Calculated properties

211 MAX phase Nb2AlC, [0001] axis strained uniaxially by +1.2%
functional: PET-OMAD-S (machine-learned potential)
energy relative to the unstrained cell: 1.458 meV/atom
uniaxial stress, positive in tension: 2.765 GPa

AgCd in Pm-3m, +2.4% uniaxial strain along [111]
functional: PET-OMAD-S (machine-learned potential)
energy relative to the unstrained cell: 3.850 meV/atom
uniaxial stress, positive in tension: 2.706 GPa

greenockite (cadmium sulphide), (0001) biaxial strain, ε = +1%
functional: Stillinger-Weber (force field)
energy relative to the unstrained cell: 2.115 meV/atom
mean in-plane stress, positive in tension: 1.343 GPa

Ge3Si in P-4m2, +1.5% biaxial strain in the (001) plane
functional: DFT-PBE
energy relative to the unstrained cell: 4.068 meV/atom
mean in-plane stress, positive in tension: 1.838 GPa